Simulation summary

formula  space group  system  theory  remark  result
amorphous InGaZnO4 of low density (5.53 g/cm³)  -  O atom (bonded to 3 Ga at 1.84 to 1.86 Å), defect-free, quenched sample 1  LAK on r²SCAN geometries  such values missed their lab check; a learned potential made the glass  ¹⁷O quadrupole coupling C_Q (eQV_zz/h) 4.61 MHz
CH2NH on the (321) surface of molybdenum  -  -  optB88-vdW//rev-vdW-DF2  the same calculation in rev-vdW-DF2 missed its lab check  binding energy to the surface (negative if bound) -2.58 eV; E_f [CH4(g)/NH3(g)/H2(g) reference] -0.23 eV
W_2 cluster on the bare buckled-dimer Ge(100) surface in its p(2×2) cell  -  minimum-energy geometry found, adsorbate–surface reaction allowed  r²SCAN+rVV10  this method missed its lab check; may include a change of the surface itself; an atom lies within the surface; it reacts with the surface, and a lower structure may well be missing  E_b/n relative to isolated adatoms (positive = attractive) 0.28 eV; excess energy per atom relative to the bulk metal 2.60 eV; per-atom atomisation energy of the adsorbed cluster into gas-phase atoms, leaving the clean slab 5.75 eV
OH-terminated 4H-SiC(0001) (one OH per surface Si atom)  -  etch step (*C)3Si(OH) + HCl(g) → (*C)2SiCl(OH) + *CH (HCl breaking the Si-C back bond), A_cell = 0.98 nm²  HSE06-D3(BJ)//r²SCAN+rVV10  not checked against measurements; on the hexagonally stacked one of this polytype's two terraces  adsorption energy E_ads before reaction (negative = exothermic) -0.33 eV; E(product) − E(separated reactants) 2.75 eV
Cl-atom loss on electron ionization of gaseous SiCl2I (products: SiClI⁺ + Cl + 2 e⁻)  -  -  ωB97M-V//ωB97X-D3(BJ)  not checked against measurements  thermochemical reaction threshold ΔE(0 K) 11.93 eV
diffusion of the Ru self-interstitial along the coincidence interface of RuAl(110) with Ti(0001)  -  heterointerface cell of 10:18 surface cells at 5.3°, Ti lattice strained to fit by -2.2% and -4.2%  DFT-PBEsol  the same calculation in r2SCAN missed its lab check; an idealized interface  migration barrier E_m, [001] direction 1.48 eV; migration barrier E_m, [1-10] direction 1.48 eV; minimum migration barrier over directions, relative to the bulk value 1.41 eV; migration barrier in the easiest direction minus the bulk's, plus the segregation energy -3.52 eV
Heusler LiAg2In  Fm-3m  monocrystalline with (111) top facet, current flow in the plane of that facet and normal to [10-1], zero surface specularity  r²SCAN + a Boltzmann size-effect model  not checked against measurements; its bulk resistivity comes from a calculation that missed its lab check  square-wire resistivity at 295 K and 5 nm linewidth 24.8 micro-ohm cm; square-wire resistivity at 295 K and 10 nm linewidth 16.0 micro-ohm cm; square-wire resistivity at 295 K and 20 nm linewidth 11.6 micro-ohm cm
gas-phase reaction TaCl4(NEtMe) → TaHCl4 + MeN=CHMe  -  -  ωB97M-V//PBE0-D3(BJ) in PySCF  not checked against measurements; the saddle lies below the separated products  ΔH^‡(298 K), single step 153.0 kJ/mol
an isolated pair of neutral Zn and Cd atoms  -  lowest electronic state found, spin-unrestricted  scalar-relativistic r²SCAN  -  mean-square total spin ⟨S²⟩ at a distance of 0.35 Å 0.00; mean-square total spin ⟨S²⟩ at a distance of 0.4 Å 0.00; mean-square total spin ⟨S²⟩ at a distance of 0.45 Å 0.00; mean-square total spin ⟨S²⟩ at a distance of 0.5 Å 2.01; mean-square total spin ⟨S²⟩ at a distance of 0.6 Å 2.01; mean-square total spin ⟨S²⟩ at a distance of 0.7 Å 2.01
reaction Ir(EtCp)* → Ir(cyclo[C(CHCH3)CHCHCHCH])* + H* on Ir(211)  -  -  r²SCAN+rVV10//rev-vdW-DF2  the same calculation in rev-vdW-DF2 missed its lab check  forward barrier E_a,fwd, referenced to the adsorbed reactant 0.50 eV
the Σ37 (743)[-111] symmetric tilt grain boundary in CsCl-type NiAl  -  -  DFT-r2SCAN  a lower structure may exist; may depend on the cell's size  minimum Al-Al distance 2.57 Å; minimum Al-Ni distance 2.33 Å; minimum Ni-Ni distance 2.49 Å
AlMe3 adsorbed on Si0.5Ge0.5(100)-(2×1), with one H on each dimer atom  -  coverage 0.82 per nm², reacted: split into AlC2H6 (on Ge) and CH3 (on Si), 1 Al-C bond opened  r²SCAN+rVV10  not checked against measurements; one random arrangement of the alloy; counts from the monomer, though the vapour can be largely dimers; other products may be lower  energy change on reactive adsorption of the gas-phase molecule (negative if exothermic) -0.95 eV
bare TiN(100)  -  reaction WF6 → WF6* (between the inhibitors) at a full inhibitor layer of acetylacetone (enol) (bound by Hacac → C5H7O2* + ½ H2; 3.4 per nm²), less one molecule per cell,, 1.78 nm² cell  r²SCAN+rVV10  not checked against measurements; its electronic state is in doubt; the adsorbed precursor is ionized, so this holds only at about one per cell; the top may be a constrained point on the way into the layer  activation energy from the adsorbed state 0.24 eV
gas-phase dissociative electron attachment e⁻ + SnMe2Cl2 → SnMeCl2 + CH3⁻  -  -  CCSD(T)//ωB97X-D3(BJ)  not checked against measurements  thermochemical reaction threshold ΔE(0 K) 2.90 eV
Si(111), with one F on each top Si atom  -  etch step (*Si)3SiF + CF3(g) → (*Si)2SiF(CF3) + *Si• (CF3• breaking the Si-Si back bond), 1.15 nm² cell  RPBE//r²SCAN+rVV10  r2SCAN+rVV10 missed its lab check on barriers; semilocal DFT tends to lower or remove radicals' barriers  activation barrier relative to the adsorbed state 1.01 eV; transition-state energy relative to the separated reactants 1.16 eV; overall energy barrier (largest energy rise from any state to any later state) 1.16 eV
the reaction AlCl2* → AlCl* + Cl* on Al/Sc-terminated Al3Sc(111)  -  -  harmonic transition-state theory on optB88-vdW//rev-vdW-DF2  the same calculation in rev-vdW-DF2 missed its lab check on barriers  lg(k_fwd/s⁻¹) at 200 °C 10.6; lg(k_fwd/s⁻¹) at 300 °C 11.0; lg(k_fwd/s⁻¹) at 400 °C 11.3; lg(k_rev/s⁻¹) at 300 °C, site-normalised, unit coverages 10.5
gas-phase ion-pair formation e⁻ + Y(iPr-fmd) → Y⁺ + iPr-fmd⁻ + e⁻  -  iPr-fmd: N,N'-diisopropylformamidinato  ωB97M-V//ωB97X-D3(BJ)  not checked against measurements; a ground state's spin is unsure; spin-contaminated  thermochemical reaction threshold ΔE(0 K) 8.78 eV
the reaction CH3CO* → CH3C* + O* on Ni(111)  -  -  rev-vdW-DF2  not checked against measurements  reaction energy for separately adsorbed reactants and products -0.52 eV
LiNbO3-type lithium metatantalate  -  Cu_Li defect  DD-RSH-CAM  the carriers may be the host's own; a charge may not be stable; a further charge may be stable; this method missed its lab check  maximum stable charge state 4 e
amorphous 1:2:1 indium-gallium-zinc oxide  -  Ga atom (bonded to 4 O; to 5 O without the defect; 2.07 Å from the defect) at an O vacancy holding two H (charge +2; as one H on metal and a hydroxyl; the missing O was bonded to 2 In, 1 Ga and 1 Zn; nearest metals Zn at 2.0 Å, Ga at 2.1 Å, In at 2.5 Å, In at 2.9 Å and Ga at 3.2 Å)  DFT-r2SCAN  such values missed their lab check; a learned potential made the glass  ⁷¹Ga quadrupole coupling constant (C_Q) 13.7 MHz; η_Q 0.29
unsupported (001) nanosheet of 7 cation layers taken from the Pbcn polymorph of TiO2 (isostructural with α-PbO2)  -  Miller indices referred to a 4.5 × 5.5 × 4.9 Å cell, clean surface  LDA on r²SCAN+rVV10 geometries  not checked against measurements  surface energy (mean of both faces) 1.45 J/m^2; absolute vacuum-level difference between the two surfaces 0.00 eV
hydroxylated wurtzite ZnO(0001), with 5.6 bridging OH per nm², after replacing 1.8 OH per nm² by Br  -  1.08 nm² cell  HSE06//r²SCAN+rVV10  a rebuilt layer, which a real surface needn't reach; the polar slab has an unscreened field  valence band edge of the top half of the slab, referenced to the vacuum level -6.55 eV; vacuum-referenced CBM projected on the upper half of the slab -3.61 eV
the gas-phase dissociative electron attachment e⁻ + AlFBr2 → AlBr2 + F⁻  -  -  PBE0-D3(BJ)//ωB97X-D3(BJ)  not checked against measurements  thermochemical reaction threshold ΔE(0 K) 3.03 eV
hydroxylated (001) surface of monoclinic HfO2 with 7.6 bridging OH groups per nm²  -  band of the bend of OH bonded to two Hf (the 3rd highest in wavenumber of 3 such; 2 modes per cell) at the reacting site after the step O-H* + SiMe3(NMe2) → O-SiMe3* + HNMe2, 1.1 nm² per periodic cell  r²SCAN+rVV10  not checked against measurements; the product may have lower forms  infrared intensity per cell for polarization perpendicular to the surface 20 km/mol